Computed values

With r2SCAN, we obtain for the (211) face of cubic rubidium selenide an E_surf of 0.3 J/m2.